Calculated properties

| Formula | Symmetry | Case | Method | Remark | Result |
|---|---|---|---|---|---|
| α-quartz silicon(IV) oxide | No. 154 | Mg-As pair (Mg_Si–As_Si), charge 0, spin 1/2, about C1 symmetry, nucleus: O with 1 Si at 1.61 Å and 1 Mg at 1.87 Å, 2.57 Å from the atom with the most spin | HSE | HSE06, which gave the structure, may spread the hole too far | isotropic ¹⁷O hyperfine constant A_iso -40.5 MHz; ¹⁷O dipolar hyperfine coupling T (A∥ = a_iso + 2T) -60.7 MHz; CQ(¹⁷O) -5.97 MHz; η_EFG 0.83; N↑ − N↓ in the atom's Voronoi cell 0.382 electrons; PAW-sphere s spin population of the atom 0.008 electrons |
| monoclinic hafnium(IV) oxide | No. 14 | Si-N pair (Si_Hf–N_O), charge +2, spin 1/2, on the O site with 3 Hf at a mean 2.08 Å, about C1 symmetry, nucleus: O with 1 Si at 1.71 Å and 2 Hf at 2.15 to 2.19 Å, 2.38 Å from the atom with the most spin | HSE | - | isotropic ¹⁷O hyperfine constant A_iso -23.9 MHz; ¹⁷O dipolar hyperfine coupling T (A∥ = a_iso + 2T) -6.86 MHz; CQ(¹⁷O) -3.82 MHz; η_EFG 0.28; N↑ − N↓ in the atom's Voronoi cell 0.040 electrons; PAW-sphere s spin population of the atom 0.003 electrons |
| α-Al2O3 | R-3c | vacancy of Al, charge -1, spin 1, about C1 symmetry, nucleus: O with 3 Al at 1.87 to 1.94 Å, with the most spin, mean of 2 alike | DD-PBE0 on HSE06 geometries | - | isotropic ¹⁷O hyperfine constant A_iso -29.2 MHz; ¹⁷O dipolar hyperfine coupling T (A∥ = a_iso + 2T) -63.9 MHz; CQ(¹⁷O) -13.9 MHz; N↑ − N↓ in the atom's Voronoi cell 0.827 electrons |